V7Co (I4/mmm), (100) surface, 8.2 Å film by MACE-MPA-0 (machine-learned potential) => surface energy γ 2.45 J/m2